Computed values

* Ni2Pd2Si (Cmmm, No. 65), 1/1 superlattice: LAK density of states within about 0.4 eV of the Fermi level 0.680 states/eV per atom
* PtMn2Ni2 (P4/m), 1 + 1 superlattice: LDA density of states within about 0.4 eV of the Fermi level 0.947 states/eV per atom, spin polarisation near the Fermi level 26.42 %, largest spin moment on one atom 3.318 μB
* TaPt2Ni (I4/mmm): r²SCAN+rVV10 density of states within about 0.4 eV of the Fermi level 0.459 states/eV per atom
* TiNi2SiGe (I4mm, No. 107), 1/1 superlattice: PBEsol density of states within about 0.4 eV of the Fermi level 0.714 states/eV per atom